## amorphous InGaZnO4 (a-InGaZnO4), Ga atom (neighbours O at 1.86, 1.88, 1.89, 2.09 and 2.11 Å; nearest metal Zn at 2.96 Å), defect-free, quenched sample 1
r2SCAN ΔSCF results
remark: not checked against measurements; a learned potential made the glass
Ga 2p core-level binding energy shift relative to the Ga average in the defect-free film: -0.02 eV